MS0 run on Ir2PdMg3 (Cmmm) finished: volume = 15 Å³ per atom